According to HSE06, a neutral Pt vacancy (site 2 of 4) in Ti2Pt9In [P4/mmm] (24-atom cell) has a density of states within about 0.4 eV of the Fermi level of 0.297 states/eV per atom. At the HSE12s level, Ba2Sr4Te5S [No. 2] shows a theoretical band gap of 2.39 eV. According to r2SCAN, Mo3VS6Se2 [P-6m2] has a largest spin moment on one atom of 1.034 μB. According to PET-OMat-S (machine-learned potential), the (100) facet of BaAgGa3 [No. 107] (4.5 Å thin film) has a surface energy of 0.61 J/m². At the PBEsol level, the (100) surface of ScNiSn [Pnma] (13.2 Å film) shows a work function of 4.34 eV. At the PBEsol level, CrIr5 [No. 123] shows a volume of 13.6 Å³ per atom. At the vdW-DF-C09 level, a tantalum-for-gallium substitution (TaGa) (site 2 of 2) in gamma-GaSe [No. 160] (substituted fraction x = 1/14) shows a net spin moment of the cell of 2 μB and a largest spin moment on one atom of 1.409 μB. At the PET-OMAD-S (machine-learned potential) level, a neutral potassium interstitial (K_{i}) in K2Hg2AsSb [No. 156] (24-atom supercell, referenced to the pure elements) shows a defect formation energy of 0.19 eV. At the r2SCAN level, the (11-20) facet of CsLi2BiBr6 [No. 148] (3.5 Å thin film) shows a theoretical band gap of 1.48 eV. According to r2SCAN, RbMgH2F [No. 123] has a lattice constant a of 4.077 Å and a lattice constant c of 4.099 Å. At the HISS level, the (0001) facet of Co [No. 191] (5.6 Å thin film) (remark: doubtful: the cells may be in different spin or electronic states, so their differences needn't come from the stated change) shows a density of states within about 0.2 eV of the Fermi level of 0.135 states/eV per atom, a spin polarisation near the Fermi level of 57.73 % and a largest spin moment on one atom of 2.121 μB. At the PET-MAD-S 1.6 (machine-learned potential) level, Zr4CN3 [No. 164] shows an energy of formation of -1.70 eV per atom.